{"formula": "a free-standing (010) film of 4 cation layers cut from polar orthorhombic (Pca21) ZrO2", "case": "polar axis c, with 2 × (O replaced by 2 F) on each face per 27 Å² cell", "xc": "r²SCAN on r²SCAN+rVV10 geometries", "remark": "not checked against measurements; the bare film is only metastable; it may have no barrier to the lower form; only metastable", "substitution energy per O replaced with 2 F, relative to the clean slab, with HF as reactant and H2O as by-product (negative if exothermic) [eV]": -2.485}
{"formula": "a bilayer of BiTeCl (Te-Bi-Cl from the bottom) in AbC CaB stacking", "case": "sites lettered from the bottom, anions in capitals", "xc": "optB86b-vdW", "remark": "not checked against measurements; sensitive to the choice of valence shells", "relative energy with respect to AbC AbC stacking [meV per unit cell]": 93.55, "interlayer separation measured between the facing planes of atoms [angstrom]": 3.787}